DFT results

crystal & space group & functional & result \\
\hline
Cu$_{2}$F$_{9}$PbRb$_{3}$ & No. 164 & hybrid DFT (HSE06) & theoretical band-gap energy 2.61 eV \\
InMg$_{3}$Sn$_{2}$ & No. 15 & DFT (r2SCAN) & spectral extent of optical hyperbolicity 0.00 eV; average interband contribution to Im(ε) in the 800–2500 nm range 66 \\
CH$_{7}$N$_{9}$ & No. 14 & r2SCAN+rVV10 & electron effective mass m$_{e}$* along the b direction 5.6 mₑ; effective mass of electrons at an angle of 3° to the crystallographic c axis 9.9 mₑ \\
AuBa$_{2}$Sr & No. 63 & DFT (r2SCAN) & Drude plasma frequency 2.12 eV; square root of the mean-square Fermi velocity 2.92 ×10⁵ m/s; resistivity–mean free path product (ρλ) 34.6 ×10⁻¹⁶ Ω m²; min. plasma freq. 1.89 eV; maximum plasma frequency 2.26 eV; ρλ product along the best axis 29.0 ×10⁻¹⁶ Ω m² \\
Hf2AuC & P63/mmc & DFT (r2SCAN) & incompressibility 169 GPa \\
Na6ZnSi2 & C2/m & DFT (r2SCAN) & number of electrons in occupied 3d states per Zn atom 10; mean energy of the filled zinc 3d states measured from the valence band edge -7.49 eV; number of electrons in occupied 3p states per Si atom 4.1; mean energy of the filled silicon 3p states measured from the valence band edge -1.50 eV \\
Br$_{8}$Cs$_{3}$Rb$_{3}$V & No. 166 & hybrid DFT (HSE06) & theoretical band-gap energy 3.54 eV \\
Ra6EuCl2F12 & P-6 & DFT (r2SCAN) & Eu-site μ$_{spin}$ magnitude (incl. SOC) 6.70 μ_B; total spin magnetic moment with spin-orbit coupling 6.98 μB per formula unit \\